With DFT (PBEsol), we obtain for InGaAlP3 (space group P3m1) (remark: without LO-TO splitting) a highest zone-center phonon frequency of 435 cm⁻¹.